Calculated properties

compound; system; functional; remark; E⊥ in the film (normal to the film plane, negative if opposing P) [MV/cm]
a shorted capacitor of polar (Pca21) Hf0.5Zr0.5O2 (001) between W(110) electrodes; 8 cation planes thick, ordered alloy, bcc W strained to fit the film, abrupt single-domain model, polarization counted from cubic fluorite, with 1 O added for each outermost cation at its top interface, polarized away from the top interface; r2SCAN+rVV10; not checked against measurements; 0.0
(001)-oriented polar orthorhombic ZrO2 (space group Pca2_1) between short-circuited (110)-oriented molybdenum electrodes; 8 cation planes thick, bcc Mo strained to fit the film, abrupt single-domain model, polarization counted from cubic fluorite, with 1/2 H added for each outermost cation at its top interface, polarized away from the top interface; r2SCAN+rVV10; not checked against measurements; -0.9
orthorhombic (Pca2_1) Hf0.5Zr0.5O2(001) ferroelectric capacitor with Ti-terminated TiN(111) electrodes at zero bias; 8 cation planes thick, ordered alloy, rock-salt TiN strained to fit the film, abrupt single-domain model, polarization counted from cubic fluorite, with 1/2 O removed and 1/2 F added for each outermost cation at its top interface, polarized away from the top interface; TASK on r2SCAN+rVV10 geometries; "not checked against measurements; the film became distorted at an interface"; -3.5
FE Hf0.5Zr0.5O2(111) (Pca2_1) between (111)-oriented platinum plates with no voltage across them; 6 cation planes thick, ordered alloy, fcc Pt strained to fit the film, abrupt single-domain model, polarization counted from cubic fluorite, with 1 O added for each outermost cation at its top interface, polarized toward the top interface; r2SCAN+rVV10; "not checked against measurements; an electrode reconstructed"; 5.1